First-principles data

| Formula | Space group | Method | Minimum Ir–Ge interatomic distance [angstrom] | Minimum Sc–Ir interatomic distance [angstrom] |
|---|---|---|---|---|
| Sc₂IrGe | P2₁/m | DFT-r2SCAN | 2.71 | 2.75 |